Y2RuIr3Ga4 [P-4m2] by r2SCAN meta-GGA → field gradient Vzz (Y) -0.22 ×10²¹ V/m²
SrAuAl₂ [Cmcm] by r2SCAN meta-GGA → field gradient Vzz (Au) 18.6 ×10²¹ V/m², field gradient's asymmetry (Au) 0.78, quadrupole coupling size (Au) 246 MHz, highest NQR line (Au) 135 MHz